{"compound": "NbRh2", "space_group": "No. 227", "method": "HSE12", "remark": "without LO-TO splitting", "highest zone-center phonon [cm-1]": 347}